A neutral Cs-site vacancy (V_Cs) in CsRbMg2Sb2 (P4mm, tetragonal) (24-atom cell, from the pure elements) was studied in SCAN (remark: doubtful: it includes the strain energy of another functional's geometry), where its energy of formation equals 2.00 eV.